DFT results

[LAK + Boltzmann transport with a constant mean free path] V2Al5Ge5 [Cmcm], r2SCAN structure, axes a < c < b (remark: not checked against measurements): transverse orbital magnetoresistance Δρ/ρ (averaged over three axes, with field times mean free path at 100 T nm) = 2.3 %, transverse orbital magnetoresistance Δρ/ρ (averaged over three axes, with field times mean free path at 1000 T nm) = 56 %, longitudinal orbital magnetoresistance Δρ/ρ (averaged over three axes, with field times mean free path at 100 T nm) = 0.67 %, longitudinal orbital magnetoresistance Δρ/ρ (averaged over three axes, with field times mean free path at 1000 T nm) = 12 %
[r2SCAN + Boltzmann transport with a constant mean free path] Nb₇B₆C₃ [Cmmm], after r2SCAN structural relaxation, unit cell with a < c < b (remark: not checked against measurements): transverse orbital magnetoresistance Δρ/ρ (averaged over three axes, with field times mean free path at 100 T nm) = 5.8 %, transverse orbital magnetoresistance Δρ/ρ (averaged over three axes, with field times mean free path at 1000 T nm) = 120 %, longitudinal orbital magnetoresistance Δρ/ρ (averaged over three axes, with field times mean free path at 100 T nm) = 2.7 %, longitudinal orbital magnetoresistance Δρ/ρ (averaged over three axes, with field times mean free path at 1000 T nm) = 29 %
[r2SCAN + SOC + Boltzmann transport with a constant mean free path] YPd2Si2 [I4/mmm], r2SCAN structure (remark: not checked against measurements): transverse orbital magnetoresistance Δρ/ρ (averaged over three axes, with field times mean free path at 100 T nm) = 0.67 %, transverse orbital magnetoresistance Δρ/ρ (averaged over three axes, with field times mean free path at 1000 T nm) = 23 %, longitudinal orbital magnetoresistance Δρ/ρ (averaged over three axes, with field times mean free path at 100 T nm) = 0.25 %, longitudinal orbital magnetoresistance Δρ/ρ (averaged over three axes, with field times mean free path at 1000 T nm) = 11 %
[PBEsol + Boltzmann transport with a constant mean free path] Ta₂Se₃ [P2₁/m], r²SCAN geometry, b < a < c setting (remark: not checked against measurements): transverse orbital magnetoresistance Δρ/ρ (averaged over three axes, with field times mean free path at 100 T nm) = 3.6 %, transverse orbital magnetoresistance Δρ/ρ (averaged over three axes, with field times mean free path at 1000 T nm) = 96 %, longitudinal orbital magnetoresistance Δρ/ρ (averaged over three axes, with field times mean free path at 100 T nm) = 2.0 %, longitudinal orbital magnetoresistance Δρ/ρ (averaged over three axes, with field times mean free path at 1000 T nm) = 34 %
[r2SCAN + Boltzmann transport with a constant mean free path] KRh₂P₂ [I4/mmm], at the r2SCAN equilibrium geometry (remark: not checked against measurements): transverse orbital magnetoresistance Δρ/ρ (averaged over three axes, with field times mean free path at 100 T nm) = 0.78 %, transverse orbital magnetoresistance Δρ/ρ (averaged over three axes, with field times mean free path at 1000 T nm) = 29 %, longitudinal orbital magnetoresistance Δρ/ρ (averaged over three axes, with field times mean free path at 100 T nm) = 0.34 %, longitudinal orbital magnetoresistance Δρ/ρ (averaged over three axes, with field times mean free path at 1000 T nm) = 14 %
[LAK + Boltzmann transport with a constant mean free path] CaZnSn [P63/mmc], r2SCAN structure (remark: not checked against measurements): transverse orbital magnetoresistance Δρ/ρ (averaged over three axes, with field times mean free path at 100 T nm) = 4.0 %, transverse orbital magnetoresistance Δρ/ρ (averaged over three axes, with field times mean free path at 1000 T nm) = 160 %, longitudinal orbital magnetoresistance Δρ/ρ (averaged over three axes, with field times mean free path at 100 T nm) = 0.66 %, longitudinal orbital magnetoresistance Δρ/ρ (averaged over three axes, with field times mean free path at 1000 T nm) = 9.3 %
[r2SCAN + SOC + Boltzmann transport with a constant mean free path] Heusler Pd₂ZrAl [Fm3̄m], at the r2SCAN equilibrium geometry (remark: not checked against measurements; the lattice has imaginary phonons at 295 K in one or more functionals): transverse orbital magnetoresistance Δρ/ρ (averaged over three axes, with field times mean free path at 100 T nm) = 1.3 %, transverse orbital magnetoresistance Δρ/ρ (averaged over three axes, with field times mean free path at 1000 T nm) = 43 %, longitudinal orbital magnetoresistance Δρ/ρ (averaged over three axes, with field times mean free path at 100 T nm) = 0.82 %, longitudinal orbital magnetoresistance Δρ/ρ (averaged over three axes, with field times mean free path at 1000 T nm) = 14 %
[PBEsol + Boltzmann transport with a constant mean free path] LaNi₅P₃ [Cmcm], after r2SCAN structural relaxation, unit cell with a < c < b (remark: not checked against measurements): transverse orbital magnetoresistance Δρ/ρ (averaged over three axes, with field times mean free path at 100 T nm) = 2.5 %, transverse orbital magnetoresistance Δρ/ρ (averaged over three axes, with field times mean free path at 1000 T nm) = 46 %, longitudinal orbital magnetoresistance Δρ/ρ (averaged over three axes, with field times mean free path at 100 T nm) = 0.96 %, longitudinal orbital magnetoresistance Δρ/ρ (averaged over three axes, with field times mean free path at 1000 T nm) = 14 %